r2SCAN run on an O vacancy with added F near the interface of orthorhombic HfO2(100) on amorphous SiO2, 0.7 Å into the orthorhombic HfO2 from interface 1 (remark: one site in one model; a lower state of another sort isn't counted; not checked against measurements) finished: binding energy (positive if bound) relative to interstitial F 4.6 Å into the orthorhombic HfO2 (Fermi level at the VBM of orthorhombic HfO2) = 3.20 eV, binding energy (positive if bound) relative to interstitial F 4.6 Å into the orthorhombic HfO2 (Fermi level at mid-gap of orthorhombic HfO2) = 3.20 eV